Computed values

| formula | case | method | remark | result |
|---|---|---|---|---|
| reaction Al(N(CH3)2)3* + ScCp2Cl* → Al(N(CH3)2)3Cl* + ScCp2* on Al/Sc-terminated Al3Sc(111) | - | r²SCAN+rVV10//rev-vdW-DF2 | this method puts whole depositions too far uphill | surface reaction energy ΔE, each adsorbate in its own cell -0.01 eV |
| the gas-phase protolysis MoCl5 + N2H4 → Mo(NH2NH)Cl4 + HCl | - | transition-state theory with Eckart tunneling on PBE0-D3(BJ)//ωB97X-D3(BJ) | the same calculation in ωB97M-V missed its lab check on rates; overstated, as the saddle lies below the reactants | common logarithm of the high-pressure limiting rate coefficient in cm³ molecule⁻¹ s⁻¹ at 100 °C -10.7; common logarithm of the high-pressure limiting rate coefficient in cm³ molecule⁻¹ s⁻¹ at 200 °C -11.6; common logarithm of the high-pressure limiting rate coefficient in cm³ molecule⁻¹ s⁻¹ at 300 °C -12.1; common logarithm of the high-pressure limiting rate coefficient in cm³ molecule⁻¹ s⁻¹ at 400 °C -12.5 |
| hydroxylated monoclinic ZrO2(-111), with 4.5 bridging OH per nm² | bis(ethylcyclopentadienyl)ruthenium adsorbed on a full inhibitor layer of butanethiol (bound by BuSH + OH* → C4H9S* + H2O; 3.0 per nm²), 1.33 nm² cell, gas at 10 Pa | transition-state theory on optB88-vdW//r²SCAN+rVV10 | not checked against measurements; with estimated vibrations | log10 of the equilibrium fractional coverage by the intact molecule at 250 °C, ignoring reactions -4.5 |
| gaseous Si(NMe2)3(OEt) | name: tris(dimethylamino)(ethoxy)silane | ωB97M-V//ωB97X-D3(BJ) | - | N 2p contribution to the hole orbital after ionisation without geometry relaxation 74 %; H 1s contribution to the hole orbital after ionisation without geometry relaxation 18 %; root-mean-square (RMS) radius of the orbital from which the electron is removed in vertical ionization 2.2 Å |
| Al_In point defect close to the interface of amorphous Al$_2$O$_3$ on amorphous In$_3$GaZn$_2$O$_8$ | 0.1 Å from interface 1 on the amorphous Al$_2$O$_3$ side | hybrid DFT (HSE06) | one site in one model; a metastable level; the glass itself may hold the carrier; this method missed its lab check | thermodynamic transition level ε(+2/+1) relative to the valence band maximum of amorphous In$_3$GaZn$_2$O$_8$ 1.26 eV; thermodynamic transition level ε(+1/0) relative to the valence band maximum of amorphous In$_3$GaZn$_2$O$_8$ 0.78 eV |
| low-density a-InGaZnO$_4$ model with ρ = 4.75 g·cm⁻³ | Zn atom (bonded to 4 O at 1.92 to 2.07 Å), undefected host, quenched structure no. 8 | HSE06 on r²SCAN geometries | such values missed their lab check; a learned potential made the glass | nuclear quadrupole coupling constant C_Q of ⁶⁷Zn 22.6 MHz |
| MoF₅* + SiI₃* -> MoF₄* + SiFI₃* on Si-terminated Mo₃Si (110) | - | RPBE//rev-vdW-DF2 | - | activation barrier with respect to the separately adsorbed reactants 1.41 eV |
| Pd substituting for N in free-standing single-layer h-BN | - | dielectric-dependent range-separated hybrid r²SCAN | - | most stable charge state for E$_F$ at midgap 0.00 e; highest stable charge state 1 e; lowest stable charge state -1 e |